gaseous MgI, name: magnesium monoiodide
functional: ωB97M-V//ωB97X-D3(BJ)
change in the cation's energy on relaxing from the neutral's geometry: -0.04 eV
change in the anion's energy on relaxing from the neutral's geometry: -0.24 eV

bare (100)-oriented silicon surface with asymmetric dimers in a primitive (2×2) pattern, Cl atom (in ClMoO2; bonded to Mo) of the adsorbed product of the step MoO2Cl2 → MoO2Cl* + Cl*, 0.85 nm⁻² coverage
functional: PBEsol ΔSCF on r²SCAN+rVV10 geometries
remark: its lab check passed, but had no case like this; the product may have lower forms; less sure, as electrons probably drifted into a level that the hole pulls down
core-level Cl 2p3/2 binding energy (from the vacuum level of the adsorbate-free surface, calibrated to one measured line): 203.79 eV

monoclinic HfO2 in P21/c, zirconium at the hafnium position (Zr_Hf), charge -1, spin 1/2, about C1 symmetry, nucleus: O with 3 Hf at 2.12 to 2.24 Å and 1 Zr at 2.25 Å, 2.25 Å from the atom with the most spin
functional: r²SCAN on HSE06 geometries
remark: in a test radical the isotropic part was over 25% off the all-electron value
isotropic ¹⁷O hyperfine coupling a: -3.72 MHz
axial ¹⁷O hyperfine coupling b (A∥ = a + 2b): -5.50 MHz

the gas-phase dissociative ionization e⁻ + W(CO)4(PH3) → W(CO)3(PH3) + CO⁺ + 2 e⁻
functional: B2GP-PLYP-D3(BJ)//ωB97X-D3(BJ)
remark: not checked against measurements
thermochemical threshold energy at 0 K: 16.07 eV

the aqueous cleavage of the Si-N bond of Si(NHSiH3)2(NH2)-NH2 (a cluster model of silicon nitride) by water (helped by H3PO4), 3 further explicit waters, etchant at 1 mol/L, associative path
functional: ωB97M-V/SMD//B3LYP-D4
remark: this method missed its lab check
electronic energy of the product complex relative to the separated reactants: -141.0 kJ/mol

Al substituting for Ni at the (011) twin boundary in MnP-type NiSi, 1.51 solute atoms per nm²
functional: LAK + Landauer transport
remark: the same calculation in r2SCAN missed its lab check on pure metals' clean boundaries; may not be converged
specific resistance added to the clean boundary's: -0.070 fΩ m²
specific resistance: 1.81 fΩ m²
mean electron reflection probability: 50.3 %
Landauer conductance per area: 0.2780 ×10¹⁵ S/m²

reaction CH2CHCHC* + O* → CHCHCHC* + OH* on the Ru(10-11) surface
functional: optB88-vdW//rev-vdW-DF2
remark: the same calculation in rev-vdW-DF2 missed its lab check; a lower path, on which other bonds change too, may exist
activation barrier from the separately adsorbed reactants: 1.60 eV

zincblende SiGe, vanadium interstitial migration, an ordered alloy, path: the lowest for long-range travel, charge +2
functional: PBEsol
remark: a doubtful electronic state; not checked against measurements
migration barrier: 1.36 eV
migration volume (positive if pressure raises the barrier): 10.5 Å³
slope of the migration barrier with tensile biaxial strain in the (001) plane (minimum over orientations): -66 meV/%
slope of the migration barrier with tensile biaxial strain in the (001) plane (maximum over orientations): -66 meV/%
slope of the migration barrier with tensile strain under uniaxial stress along [110] (minimum over orientations): -43 meV/%
slope of the migration barrier with tensile strain under uniaxial stress along [110] (maximum over orientations): -20 meV/%

amorphous InGaZnO_x (In/Ga/Zn molar ratio 1/1/4), Ga atom (bonded to 4 O; 3.92 Å from the defect) at an O vacancy (charge 0; the missing O was bonded to 4 Zn; nearest metals Zn at 1.5 Å, Zn at 1.8 Å, Zn at 1.9 Å, Zn at 2.8 Å and Zn at 3.3 Å)
functional: HSE06 on r²SCAN geometries
remark: such values missed their lab check; a learned potential made the glass
quadrupole coupling C_Q of ⁷¹Ga: -13.5 MHz

bare W(110), reaction [C4H7O]* + Hf(NMe2)4 → NMe2* + [C4H7O]Hf(NMe2)3* (Hf(NMe2)4 = tetrakis(dimethylamido)hafnium) at a full inhibitor layer of butanal (bound by butanal → C4H7O* + ½ H2; 4.0 per nm²), 1.48 nm² cell, gas at 10 Pa
functional: transition-state theory on rev-vdW-DF2//r²SCAN+rVV10
remark: not checked against measurements; from a constrained structure, not a true saddle; with estimated vibrations
log10 of the rate constant of the reaction from the adsorbed state in s⁻¹ (250 °C): -29.4

gas-phase dissociation SeCl(NHMe)⁺ → SeCl + NHMe⁺ (rearranged)
functional: ωB97M-V//ωB97X-D3(BJ)
remark: not checked against measurements
dissociation energy at 0 K: -0.02 eV

β-Si3N4(0001) with 6.0 NH2 and 6.0 NH per nm², etch step (*N)2(*NH)Ge(NH2) + HF(g) → (*N)2(*NH)GeF + NH3(g) (HF replacing NH2; Ge in place of the reacting Si atom), 1.50 nm² cell
functional: RPBE//r²SCAN+rVV10
remark: not checked against measurements
adsorption energy before reaction (negative if bound): -0.52 eV
reaction energy (from the separated reactants to the separated products): -0.80 eV
reaction energy (from the separated reactants to the adsorbed products, before desorption): -0.86 eV
desorption energy of the gaseous product: 0.06 eV

Ta in Im-3m, substrate-free layer, 1.16 nm thick, parallel to the (100) plane, [001] transport, 7 ML slab, 300 K
functional: PBEsol + non-self-consistent spin-orbit coupling on rescaled r²SCAN geometries
remark: not checked against measurements
ballistic conductance per width: 15.7 G₀/nm
ballistic conductance per cross-sectional area: 1.06 ×10¹⁵ S/m²
ratio to the bulk's ballistic conductance per area: 0.569
ratio to the bulk's conductivity (at the same constant relaxation time): 0.432

3C-SiC in F-43m, lanthanum at the silicon position (La_Si), charge state q = 0, spin S = 1/2, defect density 1×10²⁰ cm⁻³
functional: HSE06 (partly with r²SCAN force constants) + T-matrix and Boltzmann transport
remark: the same calculation in r2SCAN missed its lab check; leaves out scattering by the defect's spin or reorientation; may not be converged in the phonon mesh; from a small supercell, whose images affect the defect strongly
lattice thermal conductivity at 200 K: 182 W/(m K)
lattice thermal conductivity at 400 K: 136 W/(m K)
lattice thermal conductivity at 600 K: 106 W/(m K)

IrAl in Pm-3m, V_Al–P complex, P coordinated by 8 Ir and 6 Al
functional: r2SCAN
remark: the real crystal is probably full of vacancies, unlike this ideal one
shortest P-Ir distance: 2.57 Å
shortest P-Al distance: 3.03 Å
distance of P from the nearest ideal Al site (a vacated one): 0.00 Å

amorphous InGaZnO4 bearing 6.9 OH groups per square nanometer, W atom (in F5W; bonded to 5 F, and to 2 O of the surface) of the adsorbed product of the step O-H* + WF6 → O-WF5* + HF, 0.86 nm⁻² coverage
functional: r²SCAN on r²SCAN+rVV10 geometries
remark: one small patch, and a learned potential made the glass; the surface is metastable, as it has a lower form; the product may have lower forms; less sure, as electrons probably drifted into a level that the hole pulls down
Bader charge of W (with the core hole, counting its charge): 3.11 e
adsorbate's gain of Bader electrons with the core hole (which overstates the charge transfer): 0.64